DFT results

gallium in the (001) face of silicon at +3.5 percent strain with the antimony chemical potential set to Δμ = −0.385 eV by r2SCAN -> surface energy 0.663 J/m², clearing potential -1.15 eV, distance to a phase boundary 0.69 eV, segregation energy -0.509 eV